{"compound": "ordered Mg0.4Cd0.2Zn0.4Se", "space_group": "#160", "system": "(11-20) face, 4.1 Å thick film", "method": "HISS", "calculated band-gap energy [eV]": 3.58}
{"compound": "BaRh3Ge2", "space_group": "#191", "method": "TPSS", "density of states within about 0.4 eV of the Fermi energy [states/eV per atom]": 0.358}
{"compound": "In4Sn", "space_group": "#125", "system": "(100) face, 12.9 Å thick film", "method": "PET-OMAD-S (machine-learned potential)", "surface energy [J m-2]": 0.54}
{"compound": "KCl2", "space_group": "#12", "system": "(010) face, 8.7 Å thick film", "method": "GGA-PBEsol", "surface energy [J m-2]": 0.29}